First-principles data

We ran PBEsol ΔSCF on r2SCAN+rVV10 geometries on a surface Zr atom (bonded to 6 O, and to C of the adsorbate; 0.8 Å below the adsorbate-free surface's top heavy atom) beside intact adsorbed InMe3 on bare ($\bar{1}$11) surface of monoclinic ZrO$_{2}$ (adsorbate coverage of 0.75 per nm²) (remark: its lab check passed, but had no case like this; less sure for a transition metal in a compound) and found that its core-level Zr 3d5/2 binding-energy shift (relative to the substrate's own line) is 0.02 eV.